## RbNaO (P4/nmm)
r²SCAN, with polar phonons by Feynman's polaron results
large-polaron mass m_pol (electrons): 0.593 m₀

## monoclinic As1 Cl1 Sr2 (C2/c, No. 15)
r2SCAN meta-GGA results
calculated density: 3.81 g cm⁻³
energy above the convex hull of competing phases: -28 meV atom⁻¹

## orthorhombic intermetallic Ca3Tl5 (Cmcm, No. 63)
r²SCAN+rVV10, from the Fermi surface results
mean intraband plasma frequency: 3.34 eV

## tetragonal Cu2ZnO4 (copper zinc oxide) (I4_1/amd, No. 141)
r2SCAN meta-GGA results
E_f: -0.90 eV/atom

## tetragonal Cu2MnSi (copper manganese silicide) (I4/mmm, No. 139)
r2SCAN meta-GGA results
calculated density: 7.14 g cm⁻³
energy above the convex hull of competing phases: 111 meV atom⁻¹
cohesive energy Ec: 4.00 eV/atom
electronic DOS g(EF): 0.33 per eV per atom

## trigonal Pt2ZrO6 (platinum zirconium oxide) (P-31m, No. 162), temperature: 300, grain: 20
Boltzmann equation in PET-MAD (on a structure that the potential relaxed and DFT didn't) results
phonon mean free path at 50% cumulative lattice thermal conductivity at 300 K (BTE, machine-learning potential): 67.1 nm
mean phonon thermal conductivity κph at 300 K and 20 nm grain size from the Boltzmann transport equation with a machine-learned interatomic potential: 7 W/m-K

## orthorhombic LuAgS2 (lutetium silver sulfide) (Pnma, No. 62)
r2SCAN meta-GGA results
magnetic moment per atom: 0.00 μB per atom

## cubic CsPd2H (cesium palladium hydride) (Fd-3m, No. 227)
r2SCAN meta-GGA results
magnetic moment per atom: 0.00 μB per atom

## Ba3InN (C2/m)
r2SCAN meta-GGA results
maximum local magnetic moment: 0.54 Bohr magnetons
volume magnetization μ0M: 0.00 T
absolute DOS spin polarization at EF: 0.0 %
energetic preference for ferromagnetism over the lowest-lying alternative ordering: -109 meV per magnetic atom

## orthorhombic Ge1 H1 La1 (Cmcm, No. 63)
r2SCAN meta-GGA results
E_f: -0.89 eV/atom

## tetragonal CsCuCdSb4 (cesium copper cadmium antimonide) (I-4m2, No. 119)
r²SCAN+rVV10 results
calculated density: 5.63 g cm⁻³
cohesive energy Ec: 2.62 eV/atom
electronic DOS g(EF): 0.167 per eV per atom

## NaPd2H2 (I4/mmm)
r2SCAN meta-GGA results
calculated density: 7.22 g cm⁻³
energy above the convex hull of competing phases: 71 meV atom⁻¹
cohesive energy Ec: 2.95 eV/atom
electronic DOS g(EF): 0.17 per eV per atom

## LaCuSb2 (P4/nmm)
r2SCAN meta-GGA results
calculated density: 7.37 g cm⁻³
energy above the convex hull of competing phases: -12 meV atom⁻¹
cohesive energy Ec: 4.06 eV/atom
electronic DOS g(EF): 0.37 per eV per atom

## rhombohedral ordered InI0.5Cl0.5 (R-3m, No. 166)
a fit to the RPA's screening (on r²SCAN's bands) results
screening wave vector: 1.12 Å⁻¹

## hexagonal intermetallic La3PdPt2Sn3 (P-62m, No. 189)
r2SCAN meta-GGA results
magnetic moment per atom: 0.00 μB per atom

## Cs2Pd3S4 (Fmmm)
r2SCAN meta-GGA results
magnetic moment per atom: 0.00 μB per atom